Simulation summary

| Crystal | Space group | System | experimental value | Theory | Remark | Result |
|---|---|---|---|---|---|---|
| HfHgLaP3 | P21/m | - | - | r²SCAN | - | mean radius of the first coordination shell around the phosphorus site 2.729 Å |
| SnPdAg | R-3m | - | - | GGA-PBEsol | - | ρ0λ along c 17.91 10⁻¹⁶ Ω m² |
| GaAgFr2F6 | Fm-3m | - | - | r2SCAN+D3(BJ)-ATM | - | lowest ω_opt(Γ) (< 0 if imaginary) 63.07 cm⁻¹; ⟨ε∞⟩ 2.655; static refractive index n(0) averaged over directions 1.630; birefringence Δn (ne − no) 0.000 |
| Ir3Mg | Imm2 | - | - | mBEEF | - | cell volume per atom 13.9 A^3/atom |
| Cd4MgSeTe4 | Imm2 | - | - | PET-OMat-S (machine-learned potential) | - | formation energy from the elements -0.57 eV/atom |
| AgCsS | P63/mmc | same cell size and shape as RbAgS | - | HSE | - | calculated lowest direct bandgap 1.795 eV |
| Au2W3Ti3 | R32 | - | - | GGA-PBEsol | - | formation energy from the elements -0.11 eV/atom |
| Ba4SiGeS4Se4 | Pm | - | - | r²SCAN | - | lowest ω_opt(Γ) (< 0 if imaginary) 49.62 cm⁻¹; ⟨ε∞⟩ 4.815; static refractive index n(0) averaged over directions 2.194 |
| zinc-blende ZnS | F-43m | - | static permittivity = 8.37 (sphalerite, 298 K, at 10 kHz) | GGA-PBEsol | - | static dielectric constant ε0 9.0 |
| ZnCdMg2S4 | Amm2 | - | - | r²SCAN | - | formation energy from the elements -1.27 eV/atom |
| Li4K4SeSTe2 | I4mm | - | - | r²SCAN | - | formation energy from the elements -1.32 eV/atom |
| Pd3Au | I4/mmm | -2.25% biaxial strain in the (100) plane, other dimensions held | - | PET-OMat-S (machine-learned potential) | - | strain energy Es 18.04 meV atom⁻¹; ⟨σ∥⟩ (tension positive) -8.427 GPa |
| GaAgPdBa | R3m | - | - | GGA-PBEsol | - | incompressibility 54 GPa |
| MgCd2S3 | P-3m1 | +4.5% biaxial strain in the (0001) plane | - | r2SCAN+D3(BJ) | without LO-TO splitting | ω_max(Γ) 301 cm⁻¹ |
| Au2Br3Cl | Pm | at 8 GPa | - | HISS | doubtful: the run may have ended in a false, metastable or unconverged electronic or spin state | N(E) within ~0.2 eV of EF 0.411 states/eV per atom |
| CuRh2 | I4/mmm | same cell size and shape as Au2Cu | - | r²SCAN | - | N(E) within ~0.2 eV of EF 1.609 states/eV per atom; average Fermi velocity 2.578 10⁵ m/s; free-carrier plasma energy averaged over all directions 4.915 eV; basal-plane Drude plasma energy ħω_p 5.196 eV; intraband plasma energy for polarisation parallel to the c axis 4.300 eV; ⟨ρλ⟩ (orientational average) 6.926 10⁻¹⁶ Ω m² |